{"formula": "TaS2", "sg": "R-3m", "case": "two-dimensional (2D) nanosheet, 5L", "xc": "WC", "remark": "doubtful: it includes the strain energy of another functional's geometry", "cleavage energy [J/m^2]": 0.12}
{"formula": "Sn2GeS2Se4", "sg": "Cm", "case": "sheet, 1 layer", "xc": "PBE+D3(BJ)", "cleavage energy [J/m^2]": 0.36}
{"formula": "CdTeMoO6", "sg": "P-421m", "case": "sheet, 1 layer", "xc": "rev-vdW-DF2", "cleavage energy [J/m^2]": 0.45}
{"formula": "HfSnS2Se2", "sg": "Pm", "case": "two-dimensional (2D) nanosheet, 1L", "xc": "PBE+D3(BJ)", "cleavage energy [J/m^2]": 0.35}